Crystal  Space group  System  Method  WF [eV]
YBe2  P6/mmm  (10-11) slab  r²SCAN  2.92
Ba2Bi  I4/mmm  (001) slab  r2SCAN+rVV10  1.75
Cu2Al3  P-3m1  (11-20) surface  r²SCAN  4.56
RhPt4SnP  P4/mmm  (112) surface  r²SCAN  5.10
AgPb2Se6  I4/mcm  (001) slab  r2SCAN+rVV10  5.11
CePa4  P4/nmm  (001) slab  r²SCAN  2.92
Mg3Au  P63/mmc  (11-22) surface  r²SCAN  3.59
Ca3La8N9H2  C2/m  (10-3) slab  r2SCAN+rVV10  2.14
ThCr2Si2-type LaIr2Si2  -  (001) slab, alternative termination  r²SCAN  2.27
Ba2Pt2Al  Immm  (001) slab  GGA-PBE  1.85
Rh2B  I4/mcm  (211) slab  GGA-PBE  5.19
LiThCu2P2  P-3m1  (0001) surface  r²SCAN  2.60
LuAuSi  P-6m2  (0001) surface  r2SCAN+rVV10  2.75
B19 MoIr  Pmma  (100) slab  GGA-PBE  4.80
BaAl2  Fd-3m  (110) slab  r²SCAN  2.87
CaAuSi  Imm2  (010) slab  r²SCAN  3.17